DFT results

Formula, Symmetry, System, Theory, Net spin on the atom (in its Voronoi cell) [electrons]
monoclinic HfO₂, "P2₁/c, no. 14", "pair made of a tungsten dopant on a hafnium site and an aluminum dopant on a hafnium site, charge -1, spin 1, about C1 symmetry, nucleus: Hf with 7 O at 2.03 to 2.26 Å, 3.57 Å from the atom with the most spin", PBEsol on HSE06 geometries, 0.006
beta-Si3N4, P63/m, "Os on Si's site, charge -1, spin 1/2, about Cs symmetry, nucleus: Si with 4 N at 1.67 to 1.73 Å, 3.15 Å from the atom with the most spin", DD-PBE0 on HSE06 geometries, 0.007